[HSE12s] Mg3TaPd4 (P4/mmm): computed VBM–CBM gap = 0.00 eV
[HSE06+D3] Ta2Cr2O11 (R-3m): computed VBM–CBM gap = 3.20 eV
[optB88-vdW] Pt3Ag2 (#139): computed VBM–CBM gap = 0.00 eV
[hybrid DFT (HSE06)] V4MoIr5 (#123): computed VBM–CBM gap = 0.00 eV
[DFT (PBEsol)] Co2Fe(1 0 1) slab (#140), 5.1 Å film: computed VBM–CBM gap = 0.00 eV
[DFT (r2SCAN)] CuSiAsS (R3m): computed VBM–CBM gap = 0.39 eV
[hybrid DFT (HSE06)] Sr6As2PAt3 (#12): computed VBM–CBM gap = 2.20 eV
[PBEsol+DMFT] CrMn2Al (#123): computed VBM–CBM gap = 0.00 eV
[hybrid DFT (HSE06)] AcTlSe2(11-20) slab (#166), 9.0 Å film: computed VBM–CBM gap = 2.48 eV
[hybrid DFT (HSE06)] B5SbAs4(11-20) slab (#160), 5.2 Å film: computed VBM–CBM gap = 0.00 eV
[N12] lead monotelluride (PbTe) (#194): computed VBM–CBM gap = 0.00 eV; vs experiment: PbTe (Fm-3m): band gap = 0.3 eV (298 K)
[hybrid DFT (HSE06)] CaPd2Au4 (I4/mmm), (101) surface, 8.4 Å film: computed VBM–CBM gap = 0.00 eV
[PBEsol+SOC] PuRu (#221) (remark: doubtful): computed VBM–CBM gap = 0.00 eV
[hybrid DFT (HSE06)] Ba2Sn3O8 (C2/m), (110) surface, 5.7 Å film: computed VBM–CBM gap = 3.57 eV
[hybrid DFT (HSE06)] Ag3GeTe4 (#31): computed VBM–CBM gap = 0.00 eV
[DFT (LDA)] RhNiCuGa, film with its surfaces parallel to the (110) planes, about 8 Å thick: computed VBM–CBM gap = 0.00 eV